First-principles data

C6H12N2PdS4 in P-1 (at 6 GPa) was studied in PET-OMat-S+D3(BJ) (machine-learned potential), where its V/N equals 8.8 Å³ per atom.

Ba2SnTe3 in C2/c was studied in r2SCAN, where its V/N equals 41.1 Å³ per atom.

Within HSE06, Ba2ScBiN6 in No. 123 (under uniaxial strain of +2.4% in the [110] direction) is found to have a V/N of 15.9 Å³ per atom.

Within SevenNet-l3i5 (machine-learned potential), V2AlO6 in No. 12 (remark: doubtful: it relaxed to a cell whose proportions differ from the given one's by over 8%) is found to have a V/N of 13.6 Å³ per atom.

La3Cu in No. 62 was studied in PBEsol, where its V/N equals 29.2 Å³ per atom.

Hf4C3O in No. 65 was studied in rMS-RPBEl, where its V/N equals 12.3 Å³ per atom.

Within r2SCAN, NbVNi8 in No. 47 is found to have a V/N of 11.4 Å³ per atom.

TaNi2Al5 in No. 139 (external pressure of 6 GPa) was studied in optB86b-vdW, where its V/N equals 13.4 Å³ per atom.